First-principles data

GaNiO3 [R-3, #148]; GGA-PBE (remark: not the ground state); electronic DOS in a window of about ±0.2 eV centered on the Fermi energy: 0.717 states/eV per atom; maximum spin magnetic moment on a single atom: 0.808 Bohr magnetons